DFT results

[DFT-r2SCAN] Au3InSb2 [Cmcm, no. 63], +1% uniaxial strain along [100]: longest In–X distance (X = first-shell neighbor) = 2.887 angstrom, mean transverse strain ε_trans = -0.399 %
[DFT-PBEsol] In3GaAs2Sb2 [Fmm2], +0.75% biaxial strain in the (001) plane: longest In–X distance (X = first-shell neighbor) = 2.791 angstrom, ε⊥ (normal to the (001) plane) = -0.807 %